## bismuth-doped diamond (Fd-3m, 3.12% of C sites substituted, 5.5×10²¹ cm⁻³), periodically doped with neutral impurities, r2SCAN cell parameters from before doping
r²SCAN results
mean linear lattice strain if the cell were freed: 3.961 %
linear lattice strain per dopant density: 7.15 Å³

## SiO2-capped Si0.75Ge0.25(110) pseudomorphically strained to silicon, O atom (bonded to 1 P at 1.59 Å and 1 Si at 1.60 Å with an angle of 159°; bonded to the added P; 3.9 Å into the amorphous SiO2 from the interface) at a Si dangling bond (backed by three O) with P in place of the Si (charge 0; 4.3 Å into the amorphous SiO2 from the interface) in a stack
HSE results
remark: one small model of the interface
intrinsic-atomic-orbital (IAO) charge of O (ground state): -0.88 e

## a-InGaZnO4, Zn atom (bonded to 5 O; 3.39 Å from the defect) at an O vacancy (charge +2; the missing O was bonded to 1 In and 2 Zn; nearest metals Zn at 2.0 Å, In at 2.2 Å, Zn at 2.4 Å, Ga at 2.7 Å and Ga at 2.7 Å)
r²SCAN results
remark: not checked against measurements; a learned potential made the glass; without the cell's charged background, about 0.2 eV higher per unit of positive charge; with the core hole its sign may differ
initial-state Zn 1s binding-energy shift (relative to its element's mean in the defect-free film): -0.13 eV
initial-state Zn 1s binding-energy shift (relative to the same atom without the defect): -0.16 eV

## 2H-WS2 in P63/mmc, interstitial Al
HSE results
remark: a lower state may be missing; a charge may not be stable; this method missed its lab check
transition level above valence band (+3/+2): 0.00 eV

## the reaction Co(iPr-amd)2* → Co(CH3CH(CH3)NC(CH3)NC(CH3)CH3)(iPr-amd)* + H* on Co/Si-terminated CoSi(100) precovered with 3.8 I per nm², 1.56 nm² cell, iPr-amd: N,N'-diisopropylacetamidinate
harmonic transition-state theory on RPBE//rev-vdW-DF2 results
remark: the program warned about an electronic state; the search may have missed a lower arrangement of the layer; any barrier to entering the layer is left out; may be too fast, as any rise to the separated fragments isn't counted; may be bound too weakly, as this method favours another spin
log10 of the reaction probability per collision from the gas (300 °C, if the layer doesn't block it): -27.0

## ligand redistribution TiI4(g) + Ga(CH3)3(g) → Ti(CH3)I3(g) + Ga(CH3)2I(g)
ωB97X-D3(BJ) results
reaction entropy at 298 K and 1 bar: 22.5 J/(mol K)
zero-point contribution to the reaction enthalpy: -0.6 kJ/mol

## zircon-type HfSiO4, Sn substituting for Hf, charge -1, spin 1/2, about D2d symmetry, nucleus: Si with 4 O at 1.61 to 1.63 Å, 3.65 Å from the atom with the most spin, mean of 4 alike
r2SCAN on HSE06 geometries results
remark: this charge is never the stable one
net spin on the atom (in its Voronoi cell): 0.005 electrons

## amorphous ternary oxide containing indium and gallium in a mole ratio of 1 to 2, O atom (bonded to 2 In and 1 Ga; to 3 In and 1 Ga without the defect; 2.24 Å from the defect) at an O vacancy (charge +2; the missing O was bonded to 1 In and 2 Ga; nearest metals Ga at 2.1 Å, In at 2.1 Å, Ga at 2.2 Å, Ga at 2.6 Å and Ga at 3.4 Å)
r²SCAN results
remark: such values missed their lab check; a learned potential made the glass
quadrupole coupling C_Q of ¹⁷O: 3.80 MHz
field-gradient asymmetry η: 0.64

## non-crystalline In–Ga–Zn oxide with [In]:[Ga]:[Zn] = 3:1:2, nearest metal to an H on metal at interstitial H (charge -1)
HSE06 on r2SCAN geometries results
remark: such values missed their lab check, which had only other elements; a learned potential made the glass; some sites include a lasting rearrangement of the glass; most sites probably have a lower form
size of the quadrupole coupling C_Q of ¹¹⁵In (mean over 10 sites where that is In): 344 MHz
size of the quadrupole coupling C_Q of ¹¹⁵In (lowest of 10 sites where that is In): 185 MHz
size of the quadrupole coupling C_Q of ¹¹⁵In (highest of 10 sites where that is In): 606 MHz
scatter (1σ) of the size of the quadrupole coupling C_Q of ¹¹⁵In (over 10 sites where that is In): 137 MHz
size of the quadrupole coupling C_Q of ¹¹⁵In (mean over the 4 sites where it's bonded to 4 O and 1 H): 340 MHz
size of the quadrupole coupling C_Q of ¹¹⁵In (mean over the 6 sites where it's bonded to 5 O and 1 H): 347 MHz

## HfO2 in Pca21, orthorhombic, F substituting for O complexed with H at an interstitial site, charge -1, spin 1/2, on the O site with 3 Hf at a mean 2.10 Å, about C1 symmetry, nucleus: Hf with 1 H at 1.98 Å, 6 O at 2.07 to 2.58 Å and 1 F at 2.54 Å, with the most spin
DD-PBE0 on HSE06 geometries results
remark: this charge is never the stable one; the electron may be partly the host's own
net spin on the atom (in its Voronoi cell): 0.265 electrons

## reaction Rh(acac)(cod)* → Rh(cod)* + acac* on Rh(211), acac: acetylacetonate, cod: 1,5-cyclooctadiene
rev-vdW-DF2 results
remark: this method puts whole depositions too far uphill
reaction energy (each species adsorbed separately): -0.76 eV

## Ru2Al3 in I4/mmm, tetragonal, interstitial He diffusion
RPBE on rescaled r2SCAN geometries results
remark: not checked against measurements; reaching this path from the most stable site may cost more
migration barrier for diffusion in three dimensions (without zero-point energy): 1.17 eV
migration barrier for diffusion in three dimensions (with zero-point energy from r2SCAN): 1.15 eV

## non-crystalline In–Ga–Zn oxide with [In]:[Ga]:[Zn] = 2:1:3, random atom, without defects
HSE06 ΔSCF on r2SCAN geometries results
remark: not checked against measurements; a learned potential made the glass
core-level In 3d binding-energy shift (relative to its element's mean in the defect-free film, mean over 14 sites): -0.05 eV
core-level In 3d binding-energy shift (relative to its element's mean in the defect-free film, lowest of 14 sites): -0.74 eV
core-level In 3d binding-energy shift (relative to its element's mean in the defect-free film, highest of 14 sites): 0.30 eV
scatter (1σ) of the core-level In 3d binding-energy shift (over 14 sites): 0.30 eV
core-level In 3d binding-energy shift (relative to its element's mean in the defect-free film, mean over the 4 sites where it's bonded to 5 O): 0.09 eV
core-level In 3d binding-energy shift (relative to its element's mean in the defect-free film, mean over the 9 sites where it's bonded to 6 O): -0.10 eV

## a Si dangling bond (backed by two Si and one Ge) with added OH near the interface of HfO2/SiO2 on Si0.5Ge0.5(001) strained to Si, 0.6 Å into the Si0.5Ge0.5 from interface 1, the upper (001) face of Si0.5Ge0.5 against SiO2
HSE results
remark: one site in one model; the site was built around H, so may be tight; a lower structure may be missing; its depth differs with its charge; not checked against measurements
binding energy (positive if bound) relative to a free OH radical (charge 0 before and after): 4.66 eV
binding energy (positive if bound) relative to a free OH radical (Fermi level at the VBM of Si0.5Ge0.5): 4.66 eV
binding energy (positive if bound) relative to a free OH radical (Fermi level at mid-gap of Si0.5Ge0.5): 4.59 eV
binding energy (positive if bound) relative to a free OH radical (Fermi level at the CBM of Si0.5Ge0.5): 4.22 eV

## 4H-SiC, Mo substituting for Si, 4H polytype, charge 0, spin 1, on the quasi-cubic site of Si, about C3v symmetry, nucleus: C with 4 Si at 1.88 to 1.89 Å, 4.35 Å from the atom with the most spin, mean of 6 alike
r2SCAN on HSE06 geometries results
net spin on the atom (in its Voronoi cell): 0.004 electrons

## Y3Al5O12 garnet, Ag at an interstitial site, dopant-favourable growth limit, μ_Ag − μ_Ag(elemental) = 0 eV
r2SCAN with HSE06 band edges results
remark: a lower state may be missing; an unsure finite-size correction; not checked against measurements
formation energy with Fermi level at valence band top (charge +3): -0.04 eV

## ordered Mg0.25Zn0.75Se in P-43m, cubic, As substituting for Mg, ordered compound, μi set to the pure elements
rev-vdW-DF2 with HSE06 band edges results
remark: not checked against measurements
formation energy with Fermi level in mid gap: 3.41 eV
most stable charge with Fermi level in mid gap: 1 e

## an N dangling bond (backed by two Si) with added H near the interface of Si3N4 on the polar faces of GaN, 4.6 Å into the amorphous Si3N4 from interface 2, the N face, (000-1), of GaN against Si3N4
r²SCAN results
remark: one site in one model; shallow levels aren't counted; a lower structure may be missing; a form with H as a separate proton is probably lower
stable charge across the gap of GaN: 0.00 e

## amorphous SiOCN with 11% H (modelled as Si40O40N18C10H14), reaction Si-O + HBr → Si-Br + H-O of one molecule with one Si-O bond, at one 1.63 Å bond picked for a low transition state, with the attacked Si bonded to 4 O, and the leaving O to 2 Si at an angle of 156° to the bond
PBE0-D3(BJ) on r2SCAN+rVV10 geometries results
remark: barely checked against measurements; the glass is a bond-switching model; probably about 0.2 eV too low, to judge by coupled cluster on molecules
transition-state energy (relative to the free gas and the empty glass): 0.45 eV
activation barrier (from the molecule's lowest state beside the bond): 1.09 eV

## gaseous SiCl2(NH2)2, name: diaminodichlorosilane
binary-encounter-Bethe (BEB) theory on G0W0 levels//ωB97X-D3(BJ) results
remark: not checked against measurements
total electron-impact ionization cross section at 100 eV: 14.5 Å²
total electron-impact ionization cross section at 200 eV: 11.4 Å²
total electron-impact ionization cross section at 500 eV: 6.57 Å²
total electron-impact ionization cross section at 1000 eV: 3.95 Å²

## surface-hydroxylated anatase TiO2(001) (4.7 OH_t/nm²), surface O atom (bonded to H and Ti, and to Al of the adsorbate; donating an H bond to O; level with the adsorbate-free surface's top heavy atom) beside the adsorbed product of the step O-H* + AlCl3 → O-AlCl2* + HCl, at a coverage of 0.78/nm²
r2SCAN+rVV10 results
remark: the real surface's full reconstruction is left out; the product may have lower forms
bond length O-H: 0.99 Å
bond length O-Ti: 1.97 Å
bond length O-Al (to the adsorbate): 1.81 Å
hydrogen-bond length from H to its acceptor (donated to O): 1.87 Å

## clean (110) surface of InP, etch step CH3F(g) → CH3 (on 1 P) + F (on 1 In) (CH3F breaking its C-F bond), surface unit cell of 1.47 nm²
ωB97M-V//r2SCAN+rVV10 results
remark: not checked against measurements
activation barrier (from the adsorbed state): 0.89 eV
transition-state energy (relative to the separated reactants): 0.38 eV
reverse barrier: 1.96 eV

## gas-phase abstraction Nb((CH3)3CN)(N(CH3)2)3 + CH3 → Nb((CH3)3CN)(CH3NCH2)(N(CH3)2)2 + CH4
PW6B95-D3(BJ)//ωB97X-D3(BJ) results
remark: the same calculation in ωB97M-V missed its lab check on activation energies
activation enthalpy at 298 K (from separated reactants, doublet path): 20.2 kJ/mol

## Mo(110), with half a layer of O in threefold hollows (2×1), F atom (bonded to C) of intact adsorbed CF2, coverage 0.89 per nm²
RPBE ΔSCF on r2SCAN+rVV10 geometries results
remark: its lab check passed, but had no case like this
core-level F 1s binding energy (from the Fermi level, calibrated to one measured line): 685.67 eV

## amorphous In-Ga-Zn oxide (In:Ga:Zn = 2:1:2), O atom (bonded to 2 In and 1 Zn; 3.12 Å from the defect) at an O vacancy with one H 3.5 Å away (charge -1; as H on metal; the missing O was bonded to 1 In, 1 Ga and 1 Zn; the metals nearest to the vacant site are Zn at 1.7 Å, In at 1.9 Å, In at 2.4 Å, Zn at 3.3 Å and In at 3.4 Å)
HSE06 on r2SCAN geometries results
remark: such values missed their lab check; a learned potential made the glass; it may ionize in a larger cell; metals trap two of the electrons, and in HSE06 such forms are almost never as stable as charge +1
quadrupole coupling C_Q of ¹⁷O: 3.13 MHz

## AlAs in F-43m, As on Al's site at the Al core of the perfect 60° dislocation, Burgers vector 1/2⟨110⟩, line along ⟨110⟩, glide plane (111), core structure: glide set, with a 5/7 ring and a single period, one defect per 16.1 Å of line
r²SCAN results
remark: this method missed its lab check in Si
binding energy to the dislocation (positive if they attract, Fermi level 0.4 eV above the valence band): 2.53 eV
binding energy to the dislocation (positive if they attract, Fermi level 1.21 eV above the valence band): 3.21 eV

## Pmc2₁ MgZnO2 with an Cl-for-O substitution level of 1.56% (6.6×10²⁰ cm⁻³), ordered alloy, periodic array of neutral dopants, site beside 2 Mg and 2 Zn, at the undoped r2SCAN lattice, site symmetry m, no spin-orbit coupling
LAK on r2SCAN geometries results
remark: the same calculation in HSE06 missed its lab check; another form is close in energy, and other methods may prefer it
Fermi level above the valence band edge: 3.618 eV
rise of the absorption edge: 0.769 eV
optical effective mass of the electrons: 0.445 m_e
unscreened plasma energy: 1.43 eV

## sapphire (Al2O3), Zn substituting for Al complexed with Zr substituting for Al, lowest-energy structure taken separately for each charge
HSE results
remark: not checked against measurements
lowest principal value of the elastic dipole (positive if it expands the crystal) (charge 0): 21.5 eV
middle principal value of the elastic dipole (positive if it expands the crystal) (charge 0): 28.0 eV
highest principal value of the elastic dipole (positive if it expands the crystal) (charge 0): 28.0 eV

## diamond cubic Si in Fd-3m, cubic, substitutional Au impurity complexed with a substitutional N impurity, total spin moment of 1 μB in the +1 charge state and 2 μB in the 0 charge state
DD-r2SCAN results
remark: the spin is unsure; such values missed their lab check
relaxation energy (charge +1, from the geometry of charge 0): 0.10 eV
Huang Rhys factor (charge +1, from the geometry of charge 0): 5.2
effective phonon energy (charge +1, along the +1/0 configuration coordinate): 19 meV
relaxation energy (charge 0, from the geometry of charge +1): 0.11 eV
Huang Rhys factor (charge 0, from the geometry of charge +1): 5.7
effective phonon energy (charge 0, along the +1/0 configuration coordinate): 19 meV

## amorphous ternary oxide containing gallium and zinc in a mole ratio of 2 to 1, O atom (bonded to 3 Ga; 3.31 Å from the defect) at an O vacancy holding two H (charge 0; as two H on metals; the missing O was bonded to 2 Ga and 2 Zn; nearest metals Ga at 2.2 Å, Ga at 2.4 Å, Zn at 2.5 Å, Zn at 2.6 Å and Ga at 3.6 Å)
r²SCAN results
remark: not checked against measurements; a learned potential made the glass; with the core hole its sign may differ
initial-state O 1s binding-energy shift (relative to its element's mean in the defect-free film): 0.15 eV
initial-state O 1s binding-energy shift (relative to the same atom without the defect): -0.92 eV

## extra O atom at an interstitial site near the amorphous Al2O3/amorphous InGaZn4O7 interface, z = 4.4 Å into a-Al2O3 (z = 0 at interface 1), nearest bonded atoms 3 Al at q = +2 and 4 Al at q = -2
HSE results
remark: one site in one model; the glass itself may hold the carrier; includes a wider rearrangement of the stack; the defect moves or rebonds away from this site; not converged with the cell's size; its depth differs with its charge; this method missed its lab check
transition level above valence band of amorphous InGaZn4O7 (+2/+1): 0.43 eV
transition level below conduction band of amorphous InGaZn4O7 (+2/+1): 2.04 eV
transition level above valence band of amorphous Al2O3 (+2/+1): 0.40 eV
transition level below conduction band of amorphous Al2O3 (+2/+1): 5.04 eV

## the reaction Si3H8* + Br* → SiH3SiH2SiH2* + HBr* on Mo/Si-terminated tetragonal MoSi2(110)
harmonic transition-state theory on rev-vdW-DF2 results
remark: this method missed its lab check on barriers; an adsorbate has partly split
log10 of the forward rate constant in s⁻¹ (200 °C, per site at unit coverages): 1.4
log10 of the forward rate constant in s⁻¹ (300 °C, per site at unit coverages): 3.5
log10 of the forward rate constant in s⁻¹ (400 °C, per site at unit coverages): 4.9